P6_3/mmc niobium diselenide (0001) on top of C2/m indium germanate (110) by r2SCAN+rVV10 (remark: this method failed a lab check: work of separation) -> work of interfacial separation 0.348 J m⁻²
Fm-3m magnesium silicide (111)/C2/c zirconium molybdate (20-1) stack by r2SCAN+rVV10 with HSE06 band edges -> valence band offset of Mg2Si with respect to ZrMo2O8 3.84 eV, conduction band offset of Mg2Si with respect to ZrMo2O8 0.0502 eV
Pbcn W2C(010) on Pm-3n Nb3Pt(110) by r2SCAN+rVV10 -> work of interfacial separation 5.28 J m⁻², d_min (film–substrate) 2.13 Å
Fd-3m LiZn (110) on top of Fd-3m lanthanum zirconate (110) by r2SCAN+rVV10 -> d_min (film–substrate) 1.84 Å, interface dipole potential step ΔV 0.959 eV